Computed values

Crystal  Symmetry  Method  Remark  Mixing energy relative to K4SiCN4 and Na4SiCN4 in the C2/m structure [meV atom⁻¹]
CK3N4NaSi  Cm  PET-OMat-S (machine-learned potential)  doubtful: the cell and its end members may not have kept one structure  17.21